ZnTe in P6422 / Stillinger-Weber (force field) (remark: doubtful: it relaxed to a cell whose proportions differ from the given one's by over 8%) / G<sub>Hill</sub>: 16.69 GPa / polycrystalline Young's modulus (Hill): 46.15 GPa / C<sub>11</sub>: 64.67 GPa / C<sub>12</sub>: 49.65 GPa / C<sub>13</sub>: 99.75 GPa / C<sub>33</sub>: 227.8 GPa [experiment: ZnTe (F-43m): shear modulus 23.5 GPa, Young's modulus 61.1 GPa]